surface reaction SiH3CH3* → SiH2CH3* + H* over PtSi(011), Si-terminated, axes b < a < c, with a preadsorbed Si density of 15.8 per nm², surface cell area 1.58 nm²
functional: optB88-vdW//rev-vdW-DF2
remark: the same calculation in rev-vdW-DF2 missed its lab check on clean surfaces' barriers; the surface itself rearranges; the search may have missed a lower arrangement of the layer
E_a from the adsorbed reactant: 0.80 eV
transition-state energy relative to the gas-phase reactant: 0.39 eV